Calculated properties

We ran PBEsol on FeB-type TiSi (Pnma) and found that its electronic density of states near the Fermi level (within about 0.4 eV) is 0.420 states/eV per atom.
When a (110) surface slab of MnFePdSi (approximately 8 Å thick, with Cr on the outermost Fe sites) is calculated with PBEsol, the electronic density of states near the Fermi level (within about 0.2 eV) is 0.536 states/eV per atom, the spin polarisation in the vicinity of the Fermi level is 20.85 % and the largest on-site spin moment is 3.733 μB.